Calculated properties

BLYP run on VMoNb₂O₈ [#6], ε_[100] = -2%, uniaxial finished: magnetic moment = 0.1 μB/atom
AM05 run on bcc Fe [Im-3m] finished: magnetic moment = 2.1 μB/atom [experiment: saturation moment per atom = 2.18 μB (derived from measured magnetisation and density)]
GGA-PBEsol run on TiNbCo4 [F-43m] (remark: doubtful) finished: magnetic moment = 0.2 μB/atom
r²SCAN run on La3CrSnO8 [Cmcm] finished: magnetic moment = 0.1 μB/atom
r²SCAN run on SrGeVO₄ [#62] finished: magnetic moment = 0.0 μB/atom
r²SCAN run on ReScSr₂O₆ [#225], +2.25% (001) biaxial strain (remark: doubtful) finished: magnetic moment = 0.2 μB/atom
DFT-LDA run on VGaO₂Se₂ [#187] finished: magnetic moment = 0.0 μB/atom
PBE+U run on EuPdIn [Pnma] finished: magnetic moment = 2.4 μB/atom
revPBE+U run on CdCoF4 [Cmmm], spins ferromagnetic finished: magnetic moment = 0.5 μB/atom
GGA-PBEsol run on Co₄VTa [#216], -3.6% strain along the [001] axis, no transverse cell relaxation (remark: doubtful) finished: magnetic moment = 0.0 μB/atom
r²SCAN run on V₂MnP₄O₁₄ [#2] finished: magnetic moment = 0.4 μB/atom
GGA-PBE run on Mn₂BaAs₂ [#139], FM state finished: magnetic moment = 0.8 μB/atom